Calculated properties

cubic InAs(110) with a tetragonal TaP(101) overlayer
functional: r2SCAN+rVV10 with HSE06 band edges
remark: this method failed a lab check: a barrier's change between two metals on one substrate
electron barrier: -0.33 eV
hole barrier: 0.62 eV

YIr on AlP(001)
functional: r2SCAN with HSE06 band edges
remark: this method failed its lab check
electron barrier: 0.37 eV
hole barrier: 1.88 eV

Zr-terminated SrZrO3(101) with a Cr(110) overlayer
functional: r2SCAN+rVV10 with HSE06 band edges
electron barrier: 1.58 eV

a-In2O3 gate dielectric on 4H-SiC
functional: r2SCAN with hybrid band edges
remark: a learned potential made the glass; this method failed a lab check: barrier for electrons
electron barrier: -2.971 eV

Cr(110) on ZrO2(−111) (baddeleyite structure)
functional: r2SCAN+rVV10 with HSE06 band edges
electron barrier: 1.10 eV

tetragonal CuPN2(100) with a trigonal Sb2Te(0001) overlayer
functional: r2SCAN+rVV10 with HSE06 band edges
remark: this method failed a lab check: a barrier's change between two metals on one substrate
electron barrier: 2.12 eV
hole barrier: 1.17 eV

monoclinic ZrSe3(001) with an orthorhombic ZrSi2(021) overlayer
functional: r2SCAN+rVV10 with HSE06 band edges
remark: this method failed a lab check: a barrier's change between two metals on one substrate
electron barrier: 0.09 eV
hole barrier: 0.86 eV

MoNi3 on top of ZnO(10-10)
functional: r2SCAN with HSE06 band edges
remark: this method failed its lab check
electron barrier: -0.08 eV
hole barrier: 2.58 eV